| Compound | Case | Method | Remark | Reaction energy without zero-point or thermal corrections [eV] | Free energy change of the reaction at 200 °C, 1 bar of each gas [eV] | Free energy change of the reaction at 300 °C, 1 bar of each gas [eV] | Free energy change of the reaction at 400 °C, 1 bar of each gas [eV] |
|---|---|---|---|---|---|---|---|
| reaction 2 WOCl4(g) + 6 HI(g) → W(s) + WO2Cl2(g) + 3 I2(g) + 6 HCl(g) | - | r2SCAN+rVV10//rev-vdW-DF2 | this method missed its lab check, putting depositions too far uphill | 2.15 | 1.00 | 0.74 | 0.49 |
| reaction Ni(tmeda)Cl2(g) + HCOOH(g) → Ni(s) + tmeda(g) + CO2(g) + 2 HCl(g) | tmeda: tetramethylethylenediamine | r2SCAN+rVV10//rev-vdW-DF2 | this method missed its lab check, putting depositions too far uphill | 1.48 | -0.22 | -0.52 | -0.81 |